| compound | symmetry | case | functional | remark | result |
|---|---|---|---|---|---|
| the reaction Si3H8* → SiH3SiHSiH3* + H* on Ni/Si-terminated NiSi(111) precovered with 1.3 iPr-amd per nm² | - | 1.54 nm² cell, iPr-amd: N,N'-diisopropylacetamidinate | harmonic transition-state theory on RPBE//rev-vdW-DF2 | an adsorbed state may be short-lived; only a state on top of the layer, and a chemisorbed one may have been missed; it may split as it lands; a lower path, on which other bonds change too, may exist; the reactant is unbound in this method, so this means little | log10 of the rate constant of the forward reaction in s⁻¹ at 200 °C 0.0; log10 of the rate constant of the forward reaction in s⁻¹ at 300 °C 2.0; log10 of the rate constant of the forward reaction in s⁻¹ at 400 °C 3.4 |
| polar orthorhombic hafnia | Pca2$_1$ | Ti$_{Hf}$-V$_{O}$, charge -2, spin 1, on the O site with 4 Hf at a mean 2.18 Å, about C1 symmetry, nucleus: Hf with 6 O at 2.03 to 2.23 Å, 3.72 Å from the atom with the most spin | hybrid DFT (HSE06) | hardly checked against measurements for such a metal; the electron may be partly the host's own; the isotropic part lacks core polarization | ¹⁷⁷Hf A-tensor eigenvalue of smallest magnitude 5.53 MHz; intermediate-magnitude principal value of the ¹⁷⁷Hf hyperfine tensor 5.99 MHz; ¹⁷⁷Hf A-tensor eigenvalue of largest magnitude 7.80 MHz |
| wurtzite AlN | P63mc | Be on Al's site next to Ti on Al's site, in its lowest form at each charge | hybrid DFT (HSE06) | not checked against measurements | change in defect formation energy at -1.5% volumetric strain under hydrostatic deformation, charge state +1, Fermi level at the VBM 16 meV; change in defect formation energy at +1.5% volumetric strain under hydrostatic deformation, charge state +1, Fermi level at the VBM -21 meV; formation energy at -2% (001) biaxial strain relative to the unstrained crystal, charge state +1, Fermi level at the valence band maximum -155 meV; formation energy at +2% (001) biaxial strain relative to the unstrained crystal, charge state +1, Fermi level at the valence band maximum 129 meV; change in defect formation energy at -1% strain under uniaxial stress along [100] for charge state +1, most favorable orientation, Fermi level at the VBM -32 meV; change in defect formation energy at +1% strain under uniaxial stress along [100] for charge state +1, most favorable orientation, Fermi level at the VBM 26 meV |
| amorphous In-Ga-Zn oxide (In:Ga:Zn = 1:1:2) | - | O atom (of a hydroxyl; neighbours Zn at 2.01 Å (which has 4 O), Zn at 2.02 Å (4 O), Zn at 2.03 Å (3 O); H at 0.987 Å; 0.99 Å from the defect) at interstitial H (charge -1; as a hydroxyl; nearest metals Zn at 2.4 Å, Zn at 2.4 Å, Zn at 2.5 Å, Zn at 2.8 Å and In at 2.9 Å) | DFT (r2SCAN) | such values missed their lab check; a learned potential made the glass; it may ionize in a larger cell; metals trap two of the electrons, and in HSE06 such forms are almost never as stable as charge +1; includes a lasting rearrangement of the glass | ¹⁷O quadrupole coupling constant (C_Q) -5.25 MHz; electric-field-gradient (EFG) asymmetry η 0.13 |
| amorphous oxide of Ga and Zn in the atomic ratio 5:1 | - | O atom (of a hydroxyl; neighbours Ga at 2.03 Å (which has 4 O), Ga at 2.10 Å (5 O), Zn at 2.36 Å (5 O); H at 0.981 Å; 0.98 Å from the defect) at interstitial H (charge +1; as a hydroxyl; nearest metals Ga at 2.4 Å, Ga at 2.4 Å, Ga at 2.5 Å, Ga at 2.9 Å and Zn at 3.1 Å) | LAK with a full core hole on r2SCAN geometries | such values missed their lab check; a learned potential made the glass | shift in the O K-edge absorption threshold with respect to the same atom without the defect 1.83 eV; O K-edge absorption centroid shift relative to the same atom without the defect 0.71 eV |
| an O vacancy near the interface of HfO2/SiO2 on Si(001) (model 2) | - | 0.3 Å into the amorphous HfO2 from interface 3, the second interface of SiO2 with HfO2, at a site bonded to 3 Hf | hybrid DFT (HSE06) | one site in one model; one charge is only metastable; the glass itself may hold the carrier; the defect moves or rebonds away from this site; not converged with the cell's size; a lower structure may be missing; this method missed its lab check | thermodynamic charge-state transition energy (+2/0) from the top of the silicon valence band 1.90 eV; trap level depth E$_c$ − E$_t$ for the +2/0 transition, relative to E$_c$ of silicon -0.77 eV; defect level (+2/0) above E$_V$ of a-HfO$_2$ 4.67 eV; E$_{CBM}$(a-HfO$_2$) − ε(+2/0) 0.89 eV; defect level (+2/0) above E$_V$ of a-SiO$_2$ 5.48 eV; E$_{CBM}$(a-SiO$_2$) − ε(+2/0) 1.99 eV |
| monoclinic zirconium dioxide | P2$_1$/c | Ge$_{Zr}$-Hf$_{Zr}$, charge -1, spin 1/2, about C1 symmetry, nucleus: O with 1 Ge at 1.84 Å, 1 Zr at 2.07 Å and 1 Hf at 2.15 Å, 1.84 Å from the atom with the most spin | hybrid DFT (HSE06) | this charge is never the stable one | oxygen-17 hyperfine interaction tensor eigenvalue closest to zero -35.8 MHz; oxygen-17 hyperfine interaction tensor eigenvalue with the middle absolute value -35.9 MHz; ¹⁷O principal hyperfine coupling constant (largest in magnitude) -75.7 MHz; core-polarization contribution to the ¹⁷O isotropic hyperfine coupling constant 10.3 MHz |
| trigonal lithium niobate | - | Fe$_{Nb}$ center, chemical potentials referenced to the elemental phases | r2SCAN with HSE06 band edges | not checked against measurements | defect formation enthalpy with the Fermi energy at midgap 6.61 eV; preferred defect charge q with the electron chemical potential at mid-gap -2 e |
| bare Ru(0001) | - | C atom (bonded to H and 2 C, and to 3 Ru of the surface) of intact adsorbed HfCp2Me2, coverage 0.99 per nm² | PBEsol ΔSCF on r2SCAN+rVV10 geometries | its lab check passed, but had no case like this; partly dissociated, with a bond stretched by over 18% | C 1s BE (vs. E$_F$, one-point calibration to experiment) 285.00 eV |
| (101)-oriented alpha-cristobalite SiO$_2$ with a silanol number of 4.9 OH/nm2 (all single silanols) | - | reaction Mg-O-H* + AlMe3 → Mg-O-AlMe2* + CH4 (next cycle's ligand exchange; following O-H* + MgCp2 → O-Mg(C5H5)* + CpH and then O-Mg(C5H5)* + H2O → O-Mg(OH)* + CpH; the grafted Mg is bonded to two O and one OH of the surface), A$_{cell}$ = 1.63 nm² | r2SCAN+rVV10 | the reference surface relaxed to a lower form; the starting fragment isn't quite the equation's; the surface rearranged as it relaxed | TS bond length of the new H-C bond 1.44 Å; TS bond length of the new Al-O bond 1.79 Å; saddle-point distance R(O···H) of the bond broken in the reaction 1.24 Å; saddle-point distance R(Al···C) of the bond broken in the reaction 2.14 Å; lower bound on the imaginary frequency of the transition state 1294 cm-1 |
| F/NH-terminated β-Si$_3$N$_4$(0001) (6.0 F/nm², 6.0 NH/nm²) | - | etch step (*N)SiF3 + HF(g) + NH3(g) → *NH + NH3(g) + SiF4(g) (HF breaking the last Si-N back bond, with NH3 as the proton's relay; once the site has reacted with 2 HF), A$_{cell}$ = 1.50 nm² | RPBE//r2SCAN+rVV10 | r2SCAN+rVV10 missed its lab check on barriers | activation energy E$_a$ with respect to the adsorbed reactant state 1.25 eV; ΔE‡ measured from the separated reactants 0.62 eV; energy barrier for the back reaction from the adsorbed product complex 1.82 eV; overall activation energy (maximum energy rise from any state to any later state, desorption included) 1.25 eV |
| otherwise hydrogen-covered silicon (111) face | - | band of the wag of SiH2 bonded to Cl and Si (one mode per cell) at the reacting site after the step SiH2Cl2(g) → SiH2Cl* + Cl* (at two neighbouring top atoms (bare Si and bare Si)), 1.2 nm² per periodic cell | r2SCAN+rVV10 | not checked against measurements; the product may have lower forms | infrared intensity per cell for polarization perpendicular to the surface 81 km/mol |
| V_O near the m-HfO$_2$(001)/a-SiO$_2$ interface | - | 1.5 Å from interface 1 in m-HfO$_2$ | hybrid DFT (HSE06) | one site in one model; shallow levels aren't counted; the defect moves or rebonds away from this site; its rebonding leaves an atom further out short of a bond | q$_{stable}$ (E$_F$ at CBM of m-HfO$_2$) -2 e |
| breakdown of CHCHCCHCO already adsorbed on iridium (100) into CHCHCCH* and CO* | - | - | rev-vdW-DF2 | this method missed its lab check | activation barrier relative to the adsorbed reactant 0.33 eV |
| Pd$_2$Al$_3$ | P$\bar{3}$m1 | free-standing 1.03 nm diameter [10-10] nanowire, 38 atoms per unit cell, composition Al$_{22}$Pd$_{16}$, T = 300 K, transport along the wire axis | RPBE on rescaled r2SCAN geometries | not checked against measurements | ballistic quantum conductance at ΔE$_F$ = -0.2 eV 4.91 G₀; ballistic quantum conductance at ΔE$_F$ = -0.1 eV 3.27 G₀; ballistic quantum conductance at ΔE$_F$ = +0.1 eV 4.18 G₀; ballistic quantum conductance at ΔE$_F$ = +0.2 eV 4.97 G₀ |
| beta-Ga2O3 | C2/m | Hf on Ga's site next to Li on Ga's site, charge 0, spin 1/2, on the Ga site with 6 O at a mean 2.00 Å and the Ga site with 6 O at a mean 2.00 Å, about C1 symmetry, nucleus: O with 2 Ga at 1.80 to 1.81 Å and 1 Li at 1.98 Å, 2.91 Å from the atom with the most spin | r2SCAN on HSE06 geometries | - | ¹⁷O quadrupole coupling constant 4.98 MHz; spin-up minus spin-down electron count in the atom's Voronoi cell 0.075 electrons |